Computed values

[v2-sregTM] AuSnBi (#156): near-Fermi-level density of states (DOS, window half-width ≈ 0.2 eV) = 0.461 states/eV per atom, avg. Fermi velocity vF = 10.77 10⁵ m/s
[GGA-PBEsol] SrPtZn2 (#166), with the lattice vectors of SrPtAl2: near-Fermi-level density of states (DOS, window half-width ≈ 0.2 eV) = 0.469 states/eV per atom, avg. Fermi velocity vF = 5.927 10⁵ m/s, free-carrier plasma energy averaged over all directions = 5.181 eV, Drude plasma frequency for light polarized in the basal plane = 6.141 eV, ħω_p,c = 2.260 eV, direction-averaged ρλ = 14.44 10⁻¹⁶ Ω m²